CuCl2(001) slab, top Cu atom (originally bonded to 4 Cl) carrying 1 tfac (the surface has 1 Cl fewer; tfac = trifluoroacetylacetonate), surface unit cell of 1.67 nm²; r²SCAN+rVV10 (remark: a lower magnetic state may exist); Bader charge of the Cu atom: 1.12 e; total Bader charge of the ligands: -0.54 e; outward displacement of the Cu atom: 1.76 Å; length of the Cu atom's shortest bond to the surface: 2.26 Å; number of the Cu atom's remaining bonds to the surface: 3
hafnon (HfSiO4), copper interstitial defect (Cu_i); DFT-r2SCAN (remark: this charge state isn't settled); Bader charge of the Cu atom (defect charge -3): 0.00 e; Bader charge of the Cu atom (defect charge -4): 0.03 e; Bader charge of the Cu atom (defect charge -5): 0.02 e
YAG (Y3Al5O12) (space group Ia-3d), Cu on Al's site, on the 16a site with 6 O neighbours at a mean 1.92 Å; DFT-r2SCAN; Bader charge of the Cu atom (defect charge +2): 1.59 e; Bader charge of the Cu atom (defect charge +1): 1.56 e; Bader charge of the Cu atom (defect charge 0): 1.52 e; Bader charge of the Cu atom (defect charge -1): 1.26 e; Bader charge of the Cu atom (defect charge -2): 0.76 e
CuCl(110), top Cu atom (originally bonded to 3 Cl) carrying 1 OH (the surface has 1 Cl fewer), 1.60 nm² cell; r²SCAN+rVV10 (remark: the whole slab distorted, so it may not be the real surface); Bader charge of the Cu atom: 0.63 e; total Bader charge of the ligands: -0.60 e; outward displacement of the Cu atom: -0.38 Å; length of the Cu atom's shortest bond to the surface: 2.14 Å; number of the Cu atom's remaining bonds to the surface: 2